formula  space group  case  method  remark  result
ScHfAl  #129  -  HSE06 hybrid DFT  -  lowest zone-center optical phonon frequency (negative if imaginary) 54.84 cm⁻¹
Rb3TeF  #221  biaxially strained by +3% in the (001) plane  PET-OMAD-S (machine-learned potential)  -  lowest zone-center optical phonon frequency (negative if imaginary) 39.46 cm⁻¹
gamma′-TiCo3  -  biaxially strained by +1.5% in the (001) plane  DFT (PBEsol)  -  lowest zone-center optical phonon frequency (negative if imaginary) 182.2 cm⁻¹
Th2N2Se  #164  -  r2SCAN meta-GGA  -  lowest zone-center optical phonon frequency (negative if imaginary) 97.69 cm⁻¹; average electronic part of the relative permittivity 7.386; isotropically averaged refractive index n(λ → ∞) 2.718
WGe2  #139  -1% strain applied along the [110] axis  r2SCAN meta-GGA  -  lowest zone-center optical phonon frequency (negative if imaginary) 166.1 cm⁻¹
Ta5W  #65  -  r2SCAN meta-GGA  -  lowest zone-center optical phonon frequency (negative if imaginary) 91.34 cm⁻¹
Rb2MgGeTe4  I-42m  +0.8% biaxial strain in the (100) plane  DFT (PBEsol)  -  lowest zone-center optical phonon frequency (negative if imaginary) 43.43 cm⁻¹
Ga2Al2BSb5  #160  -  r2SCAN meta-GGA  -  lowest zone-center optical phonon frequency (negative if imaginary) 35.76 cm⁻¹
Nb11Cu  Immm  -  SevenNet-0 (machine-learned potential)  -  lowest zone-center optical phonon frequency (negative if imaginary) 66.31 cm⁻¹
Cr5Ru3  P4/mmm  -  r2SCAN meta-GGA  -  lowest zone-center optical phonon frequency (negative if imaginary) -93.56 cm⁻¹
Heusler Co2MnTi  Fm-3m  -  DFT (PBEsol)  -  lowest zone-center optical phonon frequency (negative if imaginary) 224.8 cm⁻¹
Pb3GeO4  #107  -  DFT (PBEsol)  doubtful: it relaxed to a cell whose proportions differ from the given one's by over 8%  lowest zone-center optical phonon frequency (negative if imaginary) 66.40 cm⁻¹
In3Ga2P2Sb3  #160  -1% strain applied along the [0001] axis  r2SCAN meta-GGA  -  lowest zone-center optical phonon frequency (negative if imaginary) 28.89 cm⁻¹
YLuO3  #62  -  DFT (PBEsol)  -  lowest zone-center optical phonon frequency (negative if imaginary) -53.68 cm⁻¹; average electronic part of the relative permittivity 4.528; isotropically averaged refractive index n(λ → ∞) 2.128
TlHF2  #166  +0.5% strain applied along the [0001] axis  r2SCAN meta-GGA  -  lowest zone-center optical phonon frequency (negative if imaginary) 52.55 cm⁻¹; average electronic part of the relative permittivity 2.376; isotropically averaged refractive index n(λ → ∞) 1.541; signed birefringence (nε − nω) -0.021
Cr2Co  Fd-3m  -  r2SCAN meta-GGA  -  lowest zone-center optical phonon frequency (negative if imaginary) 141.2 cm⁻¹
ZrTi3Mo6Cr2  #160  -  r2SCAN meta-GGA  -  lowest zone-center optical phonon frequency (negative if imaginary) 111.1 cm⁻¹
Hf2TiO6  #164  -  rVV10  -  lowest zone-center optical phonon frequency (negative if imaginary) -235.3 cm⁻¹
BiAlF6  #148  at a pressure of 12 GPa  DFT (PBEsol)  -  lowest zone-center optical phonon frequency (negative if imaginary) 88.50 cm⁻¹
BaCaC4N4S4  C2  -  r2SCAN meta-GGA  -  lowest zone-center optical phonon frequency (negative if imaginary) 37.91 cm⁻¹
CsHS  P21/m  -  r2SCAN+D4  -  lowest zone-center optical phonon frequency (negative if imaginary) 21.18 cm⁻¹; average electronic part of the relative permittivity 2.722; isotropically averaged refractive index n(λ → ∞) 1.650
Pb3SnS4  #166  +2.4% biaxial strain parallel to (0001), zero out-of-plane strain  DFT-LDA  -  lowest zone-center optical phonon frequency (negative if imaginary) -59.48 cm⁻¹
V2Fe  P-3m1  at 5 GPa  HSE06 hybrid DFT  -  lowest zone-center optical phonon frequency (negative if imaginary) 270.5 cm⁻¹
PtRhCu6  #123  -  DFT (PBEsol)  -  lowest zone-center optical phonon frequency (negative if imaginary) 100.8 cm⁻¹; ρph(300 K) in the ab plane 7.470 uOhm cm; phonon-limited resistivity along the c axis at 300 K 6.940 uOhm cm; electron-phonon coupling constant λ 0.218; electron MFP at 300 K 13.34 nm